Calculated properties

According to r²SCAN+rVV10, rhombohedral CrBS3 in No. 167 has a net moment of 0.00 μB/atom.

At the DD-r²SCANH with spin-orbit coupling level, PbTi2SnO6 in R3m shows an excess of the least direct gap over the band gap by DD-r2SCANH of 0.13 eV.

At the r2SCAN meta-GGA level, the (110) cubic Pt-Al-Sn compound Pt6AlSn surface in No. 225 shows a surface energy of 1.78 J/m2.

According to Meep, on r²SCAN, ScWMoB6 in R3m has a contrast of the mask's dense lines of 97.4 % and a mask's difference in best focus between two pitches of 5.7 nm.

According to r2SCAN meta-GGA, Zn3SnSb4 in I-42m has an energy of formation of -0.02 eV/atom.

At the r²SCAN+U level, orthorhombic Ba3Mn7O10 (barium manganese oxide) in No. 63 shows a net moment of 0.00 μB/atom.

According to DFT (PBEsol), a (100) slab of monoclinic U2Cr2C3 (uranium chromium carbide) in No. 12 (NM calculation) has a work function of 3.81 eV.

According to an optimally tuned hybrid with spin-orbit coupling, tetragonal CaZrAs2O8 in No. 119 has a theoretical band gap of 6.85 eV.

According to r2SCAN meta-GGA, orthorhombic AlGe2 (aluminum germanide) in No. 51 has a density of 4.55 g/cm³, an energy above competing phases of 97 meV/atom, a cohesive energy of 3.69 eV/atom and a states at Fermi level of 0.16 per eV per atom.

At the r2SCAN meta-GGA level, the (331) surface of fluorite-type PtGa2 in Fm-3m shows a surface energy of 1.11 J/m2.

At the r2SCAN meta-GGA level, orthorhombic Co4Cr2O9 (cobalt chromium oxide) in No. 60 shows a theoretical band gap of 1.05 eV.

According to r2SCAN meta-GGA, tetragonal zirconium disilicide in No. 137 has a bulk modulus of 131 GPa.

According to r2SCAN meta-GGA, the (010) triclinic Al6TeO12 surface in No. 2 has a surface energy of 1.61 J/m2.

At the r²SCAN with spin-orbit coupling level, rhombohedral AgSe (silver selenide) in No. 166 shows an inversion energy by r2SCAN (negative if inverted) of -1.55 eV.

At the r²SCAN+rVV10 level, the (201) orthorhombic Sb2TeS2 surface in No. 62 shows a surface energy of 0.23 J/m2.

According to r²SCAN+rVV10, a (210) slab of cubic Ru2ZrGe (ruthenium zirconium germanide) in No. 225 has a surface energy of 2.75 J/m2.